Compound	System	Method	Remark	Average bond length for the stretching mode [angstrom]
amorphous SiO2 surface with 4.1 OH groups per nm²	band of the Si-O stretch of OH bonded to Si (mixed with the motion of the slab's own bonds; the lower in wavenumber of 2 such; one mode per cell) at the reacting site before the step O-SiHCl2* + H2O → O-SiHCl(OH)* + HCl (earlier: SiHCl3 binds at O-H and loses Cl as HCl), lateral cell size 1.5 nm²	rev-vdW-DF2	one small patch, and a learned potential made the glass	1.639
otherwise H-covered Si(110)	band of the antisymmetric Si-H stretch of SiH3 bonded to Ge (one mode per cell) at the reacting site after the step SiH4(g) → SiH3* + H* (at two bonded surface atoms (bare Ge and bare Ge)), 1.3 nm² cell	rev-vdW-DF2	the product may have lower forms	1.492